fluorinated MgO(111), with 13.1 bridging F per nm², recoil ejection of MgF from the surface, kick along the outward normal to the group MgF as a whole with ligands that it shared with its neighbours, which has 3 Mg-O, 2 Mg-F and 2 F-Mg bonds to the surface and whose Mg lies 0.96 Å below the highest atom, 0.91 nm² cell at 0 K, one trajectory after a recoil of 14.01 eV
functional: r2SCAN molecular dynamics
surface-normal KE of MgF at 6.94 fs: 12.55 eV
surface-normal KE of MgF at 14.3 fs: 10.62 eV
surface-normal KE of MgF at 21.82 fs: 9.54 eV
surface-normal KE of MgF at 29.54 fs: 8.53 eV
surface-normal KE of MgF at 37.98 fs: 7.42 eV
surface-normal KE of MgF at 47.43 fs: 6.19 eV